Computed values

[DFT (PBEsol)] cubic AlNaCs2Cl6 [Fm-3m, No. 225], neutral cesium monovacancy (V_Cs), 30-atom simulation cell: mean outward displacement of first-shell atoms from the defect site = 0.034 angstrom, maximum host-atom displacement = 0.102 angstrom
[DFT (PBE)] Ga4C [R-3m], neutral C vacancy (4-fold site), 30-atom cell: mean outward displacement of first-shell atoms from the defect site = 1.141 angstrom, maximum host-atom displacement = 1.365 angstrom
[DFT (PBEsol)] Hf3ZrO8 [P1], neutral O vacancy (site 1 of 8), 36-atom cell: mean outward displacement of first-shell atoms from the defect site = -0.008 angstrom, maximum host-atom displacement = 0.067 angstrom
[r2SCAN meta-GGA] monoclinic ordered PtGe0.25Si0.75 [Pm, No. 6], neutral silicon-on-platinum antisite defect (Si_Pt) (site 4 of 4), 32-atom simulation cell: mean outward displacement of first-shell atoms from the defect site = -0.002 angstrom, maximum host-atom displacement = 0.222 angstrom
[DFT (PBEsol)] CrFeO3 [R32], neutral Cr vacancy, 40-atom cell: mean outward displacement of first-shell atoms from the defect site = 0.165 angstrom, maximum host-atom displacement = 0.211 angstrom
[DFT-LDA] cubic ordered Sc0.75In0.25N [Pm-3m, No. 221], neutral indium-on-scandium antisite defect (In_Sc), 32-atom simulation cell: mean outward displacement of first-shell atoms from the defect site = 0.055 angstrom, maximum host-atom displacement = 0.085 angstrom
[r2SCAN meta-GGA] rhombohedral PtIr [R-3m, No. 166], neutral platinum-on-iridium antisite defect (Pt_Ir), 32-atom simulation cell: mean outward displacement of first-shell atoms from the defect site = 0.022 angstrom, maximum host-atom displacement = 0.030 angstrom
[PBE+D3(BJ)] WMo3Se8 [Pmm2], neutral Se vacancy (site 4 of 4), 24-atom cell: mean outward displacement of first-shell atoms from the defect site = -0.067 angstrom, maximum host-atom displacement = 0.083 angstrom
[DFT (PBE)] cubic InSn3 [Pm-3m, No. 221], neutral tin monovacancy (V_Sn), 32-atom simulation cell: mean outward displacement of first-shell atoms from the defect site = -0.060 angstrom, maximum host-atom displacement = 0.105 angstrom
[r2SCAN+D3(BJ)] tetragonal PdBi2, neutral bismuth-on-palladium antisite defect (Bi_Pd), 27-atom simulation cell: mean outward displacement of first-shell atoms from the defect site = 0.212 angstrom, maximum host-atom displacement = 0.247 angstrom
[DFT (PBE)] triclinic Ga5In2As7 [P1, No. 1], neutral gallium monovacancy (V_Ga) (site 3 of 5), 28-atom simulation cell: mean outward displacement of first-shell atoms from the defect site = -0.218 angstrom, maximum host-atom displacement = 0.276 angstrom
[DFT (PBE)] InGa2Al3N6 [Cm], neutral Al vacancy (site 1 of 3), 36-atom cell: mean outward displacement of first-shell atoms from the defect site = 0.237 angstrom, maximum host-atom displacement = 0.291 angstrom